Computed values

According to PBEsol, a substitutional zinc impurity at the cobalt site (site 1 of 2) in G-phase Ti6Co7Al16 (1 out of 7) has a substitution energy of 1.50 eV.
At the PBEsol level, a substitutional selenium impurity at the bromine site in hexagonal lanthanum bromide (1 out of 18) shows a total magnetic moment per cell of 0.999 μ_B and a maximum local spin moment of 0.429 μ_B.
According to AM05, a substitutional phosphorus impurity at the sulfur site (next to 1 Ag, 3 Ba and 2 Bi) in Ba2Ag5BiS6 (space group C2/m, No. 12) (1 out of 18) has a computed largest energy gap near the Fermi level of 1.421 eV and a computed energy separation between the highest filled and lowest empty states of 0.000 eV.
At the r2SCAN+SOC level, the (100) surface of PtAu3In2 (space group C2/m) (19.0 Å film) shows a WF of 4.50 eV.
At the SG4 level, a substitutional hafnium impurity at the zirconium site in ScZr2Al (space group P4/mmm, No. 123) (1 out of 16) shows an average DOS within approximately ±0.4 eV of the Fermi level of 0.945 states/eV per atom.
According to r2SCAN, the (100) surface of PbSnO3 (space group C2/m) (18.8 Å film) has an absorptance of the freestanding film at 589 nm of 0.000 % and an absorptance of the freestanding film at 193 nm of 21.55 %.
At the rev-vdW-DF2 level, the (101) surface of CaPd2Au4 (space group I4/mmm) (8.4 Å film) shows a WF of 5.23 eV.
At the PET-OMat-S (machine-learned potential) level, ScSbSe (110) (space group P4/nmm, No. 129) (t_film = 10.7 Å) shows a surface energy of 0.37 J m⁻².
At the r2SCAN level, alpha-silver gallium oxide shows a stiffness matrix element C44 of 13.50 GPa and a VRH Poisson's ratio of 0.362.
According to BLYP, a substitutional germanium impurity at the tantalum site (site 1 of 2) in triclinic bismuth tantalate (1 out of 4) has a total magnetic moment per cell of 0.988 μ_B and a maximum local spin moment of 0.246 μ_B.
According to r2SCAN, BaCuMnSe3 (space group Cmcm, No. 63) has a net magnetization of 0.67 μB/atom.
At the TM level, a neutral vacancy on the tellurium sublattice (3-fold site) in Ag2Te2Se (space group P-1, No. 2) (30-atom cell, chemical potentials of the pure elements) (remark: doubtful: it includes the strain energy of another functional's geometry) shows a formation energy of 0.87 eV.